Calculated properties

Crystal  Symmetry  System  Method  Remark  Result
the reaction PtF2* → PtF* + F* on Pt(111)  -  -  rev-vdW-DF2  this method missed its lab check  activation barrier from the adsorbed reactant 0.28 eV
single V atom on S-deficient freestanding monolayer 1T-PtS2, with a closest pair of S atoms removed from the top and bottom surfaces  -  -  HSE06+rVV10 on r²SCAN+rVV10 geometries  the same calculation in r2SCAN+rVV10 missed its lab check; the empty opening is metastable; a lower state that displaces an atom of the sheet isn't counted  binding energy (at its deepest site, against the free atom, positive if bound) 4.72 eV
cubic ordered Mg0.25Zn0.75Se  P-43m, #215  Ag-on-Zn substitution (AgZn), an ordered alloy  HSE06  less sure for a partly filled d or f shell; the host's gap may be too narrow  transition level above valence band (+1/0) 0.17 eV; transition level below conduction band (+1/0) 2.47 eV; transition level above valence band (0/-1) 0.54 eV; transition level below conduction band (0/-1) 2.10 eV
amorphous In-Ga-Zn-O (In:Ga:Zn = 2:1:1)  -  In atom (with a share of the trapped electrons; neighbours O at 2.13, 2.15 and 2.16 Å; nearest metal Ga at 2.64 Å; 1.73 Å from the defect) at an O vacancy with one H 2.3 Å away (charge -1; as H on metal; the missing O was bonded to 1 In and 2 Ga; the metals nearest to the vacant site are Ga at 1.7 Å, In at 1.7 Å, Ga at 2.2 Å, Zn at 3.2 Å and In at 3.2 Å)  r²SCAN  such values missed their lab check, which had only other elements; a learned potential made the glass; it may ionize in a larger cell; metals trap two of the electrons, and in HSE06 such forms are almost never as stable as charge +1  quadrupole coupling C_Q of ¹¹⁵In 287 MHz; field-gradient asymmetry η 0.77
monolayer Bi2Se3 supported on a monolayer of polar α-phase In2Se3  -  1×1 on 1×1 cells, the polar layer strained to fit, as the polar layer's dipole switches from away from Bi2Se3 to toward it  r²SCAN+rVV10  not checked against measurements  change in the electrostatic potential step (vacuum above minus below) 2.510 V
CuCl (110) surface  -  reaction Cu* + Cl* + NH3(g) → Cu vacancy + CuCl(NH3)(g) at a top Cu atom (originally bonded to 3 Cl), 1.60 nm² cell  r²SCAN+rVV10  not checked against measurements; the whole slab distorted, so it may not be the real surface  overall reaction energy per atom removed 0.95 eV
one Mn atom on a free-standing trigonal-prismatic (1H) MoSe2 monolayer with two adjacent Se top-bottom pairs missing  -  -  r²SCAN+rVV10  this method missed its lab check  binding energy (at its deepest site, against the free atom, positive if bound) 3.69 eV; energy relative to bulk Mn (at its deepest site) -0.24 eV; energy relative to an adatom on the pristine sheet (at its deepest site) -2.81 eV
aq. reaction producing SHBr + ZnBr(OH)(H2O)2 from Br2 + Zn(OH)(SH)(H2O)2  -  undissociated molecules at 1 mol/L in pure water, no explicit solvent  DLPNO-CCSD(T)/CBS//B3LYP-D4 plus ωB97M-V/SMD solvation  checked against only a few measurements  Gibbs energy of reaction at 25 °C -95.5 kJ/mol
Hf_Mo defect in an MIM stack of amorphous Al2O3 between Mo(110) electrodes with an excess of 6.2 O/nm²  -  in the electrode's outer plane at interface 1, at a site bonded to 6 Mo + 3 O, 8.9×10¹³ per cm²  LAK  one site in one model; not checked against measurements  formation energy at the electrode's Fermi level (against hcp Hf and bcc Mo) -2.29 eV
isolated Pt adatom on Ru(0001) at an A step (square microfacet)  -  -  transition-state theory on PBEsol  the same calculation in r2SCAN+rVV10 missed its lab check on barriers  rate per path of hopping along the step's foot (25 °C) 0.033 s⁻¹; rate per path of hopping along the step's foot (100 °C) 22 s⁻¹; rate per path of hopping along the step's foot (250 °C) 36000 s⁻¹; rate per path of hopping along the step's foot (400 °C) 2.2e+06 s⁻¹
clean (-111) face of ZrO2 in the monoclinic phase  -  C atom (in C9H21O3Ti; bonded to 3 H and C; one of 6 alike) of reacted Ti(OiPr)4 (split into C9H21O3Ti (on O and Zr) and C3H7O (on Zr)), coverage 0.56 per nm²  PBEsol ΔSCF on r²SCAN+rVV10 geometries  not checked against measurements; other products may be lower  core-level C 1s binding-energy shift (relative to C bonded to 3 H and C in gaseous Ti(OiPr)4) -0.14 eV
wurtzite aluminum nitride  -  Ti–H defect pair (Ti_{Al}–H_{i}), net spin 0 μB at charge +2 and 1 μB at charge +1, in a metastable form at charge +1  r²SCAN  one charge is never the lowest (negative U); the pair isn't bound at some charges; such barriers missed their lab check, and real ones can be far lower  Marcus capture barrier (electron capture at charge +2) 0.59 eV; classical capture barrier from the configuration-coordinate curves (hole capture at charge +1) 1.29 eV; Marcus capture barrier (hole capture at charge +1) 1.16 eV